Q: What does HSE06 give for an Os_Hf center in glassy HfO2 (⟨…⟩ over sites) (remark: this method failed its lab check; a learned potential made the glass)?
A: The ε(-2/-1) − E_v is 3.99 eV and the E_c − ε(-2/-1) is 1.63 eV.